{"compound": "HfLaPd6", "space_group": "P4/mmm, tetragonal", "method": "r²SCAN", "average QTAIM atomic volume of La [Å^3]": 17.9, "average QTAIM atomic volume of Hf [Å^3]": 12.6, "average QTAIM atomic volume of Pd [Å^3]": 17.7}
{"compound": "Au2Cu", "space_group": "C2/m, monoclinic", "method": "r²SCAN", "average QTAIM atomic volume of Cu [Å^3]": 11.1, "average QTAIM atomic volume of Au [Å^3]": 17.8}